OsNd₂Si₂ (C2/m) was studied in DFT-r2SCAN, where its volume equals 21.6 Å³ per atom.
Within DFT-PBEsol, Nb₂TiC₂ (C2/c) is found to have a magnetic moment per atom of 0.00 μ_B/atom.